Computed values

HSE06 predicts that the complex formed by oxygen on the nitrogen site and a boron monovacancy in h-BN (#194) (at the measured lattice, charge -1, spin 1/2, about C2v symmetry, nucleus: B with 3 N at 1.39 to 1.47 Å, 1.39 Å from the atom with the most spin, mean of 2 alike) has a nuclear quadrupole coupling constant of ¹¹B of 3.60 MHz, a η_EFG of 0.38, a site spin magnetisation (Voronoi-cell integration) of -0.005 electrons, a s contribution to the site's PAW-sphere spin magnetisation of -0.002 electrons and a p-orbital spin population in the atom's PAW sphere of -0.008 electrons.

r2SCAN predicts that tellurium-doped AlAs (F-43m) with a dopant concentration of 3.4×10²⁰ atoms/cm³ (1.56% of the arsenic replaced) (periodically doped with neutral impurities, r2SCAN cell parameters from before doping, excluding SOC) (remark: the same calculation in HSE06 missed its lab check) has a Fermi level position with respect to the valence band edge (EF − Ev) of 2.013 eV, a m*_opt (electrons) of 0.376 m_e and an ωp (unscreened) of 1.12 eV.